First-principles data

ordered Ge₀.₂₅Si₀.₇₅O₂ (C2), +4.5% equibiaxial strain in (001), other strain components zero
functional: PBE
total energy per atom referenced to zero strain: 9.279 meV per atom
average in-plane normal stress (+ tensile, − compressive): 2.185 GPa

Y2CdP2Br2 (R3m), -1.5% biaxial strain in the (0001) plane
functional: r2SCAN
total energy per atom referenced to zero strain: 4.082 meV per atom
average in-plane normal stress (+ tensile, − compressive): -1.432 GPa